Calculated properties

When the Cr-Ge pair (Cr_i–Ge_Si) in diamond cubic Si (charge +1, spin 5/2, about C2v symmetry, nucleus: Cr with 9 Si at 2.47 to 2.76 Å and 1 Ge at 2.78 Å, part of the defect and with the most spin) is calculated with HSE06 hybrid DFT (remark: transition-metal guests' couplings missed their lab check; the orbital term is left out, and may be large), the ⁵³Cr principal hyperfine coupling constant (smallest in magnitude) is 17.7 MHz, the intermediate-magnitude principal value of the ⁵³Cr hyperfine tensor is 18.0 MHz, the ⁵³Cr principal hyperfine coupling constant (largest in magnitude) is 18.0 MHz and the core-polarization contribution to the ⁵³Cr isotropic hyperfine constant is 42.7 MHz. When Cr on Si's site in β-Si3N4 (P63/m) (charge -1, spin 3/2, about Cs symmetry, nucleus: Cr with 4 N at 1.89 to 1.91 Å, part of the defect and with the most spin) is calculated with HSE06 hybrid DFT (remark: transition-metal guests' couplings missed their lab check; the orbital term is left out, and may be large), the ⁵³Cr principal hyperfine coupling constant (smallest in magnitude) is 16.1 MHz, the intermediate-magnitude principal value of the ⁵³Cr hyperfine tensor is 17.9 MHz, the ⁵³Cr principal hyperfine coupling constant (largest in magnitude) is 33.8 MHz and the core-polarization contribution to the ⁵³Cr isotropic hyperfine constant is 49.8 MHz.